{"compound": "F-terminated amorphous HfO₂ (6.7 F nm⁻²)", "system": "Cl atom (bonded to Hf; one of 3 alike) of intact adsorbed HfCl4, adsorbed at a surface density of 0.84 × 10¹⁴ per cm²", "method": "r²SCAN on r²SCAN+rVV10 geometries", "remark": "one small patch, and a learned potential made the glass; the surface is metastable, as it has a lower form; a bond of the surface opens", "ground-state partial charge on Cl from Bader analysis [e]": -0.59, "Q_Bader of Cl (final state, incl. core-hole charge) [e]": 0.12, "adsorbate's uptake of Bader electrons in response to core ionisation (overstates the charge transfer)": 0.13, "spread of the Cl 2p3/2 initial-state shifts across like atoms (highest minus lowest) [eV]": 0.20}